1. monoclinic Y2Mo4O15 in P2_1/c, Mg substitutional on Y: r2SCAN with HSE06 band edges transition level above valence band (0/-1) 1.39 eV, transition level below conduction band (0/-1) 3.41 eV
2. monoclinic MgBe2S3 in Cc, S vacancy, at (0.36, 0.23, 0.63), Wyckoff 4a: DD-RSH-CAM (remark: further charges may be stable) transition level above valence band (+2/+1) 2.77 eV, transition level below conduction band (+2/+1) 2.11 eV, transition level above valence band (+1/0) 3.06 eV, transition level below conduction band (+1/0) 1.82 eV, transition level above valence band (0/-1) 4.70 eV, transition level below conduction band (0/-1) 0.18 eV
3. monoclinic Sc2Se2S in C2/m, H interstitial: r2SCAN with HSE06 band edges transition level above valence band (+1/-1) 1.35 eV, transition level below conduction band (+1/-1) 0.18 eV
4. CdSnAsP in I212121, Ni on Sn's site, in the growth that favours it most: r2SCAN+rVV10 with HSE06 band edges formation energy with Fermi level in mid gap 2.18 eV
5. CuCd2GaTe4 in I-42m, (101) surface, ending in half a plane of Cu over Te, from the bulk band edges: r2SCAN+rVV10 electron affinity 4.23 eV
6. monoclinic CaAcAgTe3 in P2_1/m, Ag vacancy: r2SCAN+rVV10 with HSE06 band edges (remark: further charges may be stable) unpaired electrons (charge 0) 1, unpaired electrons (charge -1) 0.00
7. α-NaFeO2-type SrHfN2, (10-11) facet, top layer half a plane of Sr, then N, from the bulk band edges: HSE06 (remark: The ionisation energy lies outside the usual range, so it may be wrong) ionization potential 2.04 eV
8. InP, Pd migration by the interstitial mechanism, zinc-blende, charge 0: RPA+ on r2SCAN's orbitals migration barrier (in all three dimensions) 0.54 eV
9. monoclinic LuYO2(O2) in Cm, N substitutional on O, Wyckoff 2a, (x, y, z) = (0.59, 0, 0.78), μi fixed by the compound's decomposition products: r2SCAN with HSE06 band edges (remark: further charges may be stable) formation energy with Fermi level in mid gap 4.17 eV
10. monoclinic ZrO2 in P2_1/c, Al-La pair (Al_{Zr}–La_{Zr}): r²SCAN lowest energy found relative to the nearest pair (charge -2, 4.56 Å apart) 0.56 eV
11. triclinic Mn3Sb4(N2H4)2(OH)2S8 in P-1, (100) facet, top layer SbH2S, then H: r2SCAN+rVV10 moment within spheres of topmost atoms (Mn) 4.12 μB
12. monoclinic HfZrO4 in Pc, Sc-H pair (Sc_{Hf}–H_{i}), alloy with ordered site occupancy: HSE06 metastable transition level above valence band (0/-1) 5.42 eV, metastable transition level below conduction band (0/-1) 0.16 eV, metastable transition level above valence band (-1/-2) 3.01 eV, metastable transition level below conduction band (-1/-2) 2.57 eV